harmonic transition-state theory on RPBE//rev-vdW-DF2 run on the reaction Al(C2H5)2(Cp)* → Al(C2H5)2* + (Cp)* on Al-terminated NiAl(100) (remark: no saddle was found on the path) finished: log10 of the reverse rate constant in s⁻¹ at 300 °C, per site at unit coverages = 4.8, log10 of the reaction probability per incident gas molecule at 300 °C = 0.0
harmonic transition-state theory on RPBE//rev-vdW-DF2 run on reaction Rh(MeCp)* → Rh(cyclo[C(CH2)CHCHCHCH])* + H* on Rh(100) (remark: an adsorbate's ring lies on the surface, and has nearly left its metal; the barrier may be too low, as DFT didn't follow the whole path) finished: log10 of the reverse rate constant in s⁻¹ at 300 °C, per site at unit coverages = 4.9